Simulation summary

Q: What does r2SCAN meta-GGA give for VFe2Zn (P4/mmm, no. 123)?
A: The net moment is 0.00 μB/atom.

Q: What does r²SCAN+U give for Ba3AgFe2O9 (P-3m1, no. 164)?
A: The net moment is 0.00 μB/atom.

Task: estimate the r2SCAN meta-GGA result for CoInTaS3 (P21/m, no. 11).
Answer: net moment 0.20 μB/atom

Task: estimate the r2SCAN meta-GGA result for Y2FeCo3 (P63/mmc, no. 194).
Answer: net moment 0.97 μB/atom

Task: estimate the r2SCAN meta-GGA result for Y3Cu (P4/mmm).
Answer: net moment 0.00 μB/atom

Task: estimate the r²SCAN+U+rVV10 result for TlCrGe2Cl8 (P-3, no. 147).
Answer: net moment 0.25 μB/atom

Q: What does r²SCAN+U give for K2V3O8 (P4bm, no. 100)?
A: The net moment is 0.08 μB/atom.

Task: estimate the r2SCAN meta-GGA result for Ti2FeNi (Fm-3m).
Answer: net moment 0.27 μB/atom

Q: What does r2SCAN meta-GGA give for Sc7Cu2Te2 (Imm2, no. 44)?
A: The net moment is 0.18 μB/atom.

Task: estimate the r2SCAN meta-GGA result for YbPd (Pm-3m).
Answer: net moment 0.00 μB/atom

Task: estimate the r2SCAN meta-GGA result for Na3Mg2NpS6 (C2/m, no. 12).
Answer: net moment 0.00 μB/atom

Q: What does r²SCAN+U give for Ba3YFe2O9 (P3m1, no. 156)?
A: The net moment is 0.27 μB/atom.

Task: estimate the r²SCAN+rVV10 result for Tl2NpTe3 (C2/m, no. 12).
Answer: net moment 0.00 μB/atom

Q: What does r2SCAN meta-GGA give for Ti2CoCu (Fm-3m, no. 225)?
A: The net moment is 0.01 μB/atom.

Q: What does r2SCAN meta-GGA give for BaFeSn3 (I4mm, no. 107)?
A: The net moment is 0.00 μB/atom.

Q: What does r2SCAN meta-GGA give for Fe5Pt3 (Cmmm, no. 65)?
A: The net moment is 2.06 μB/atom.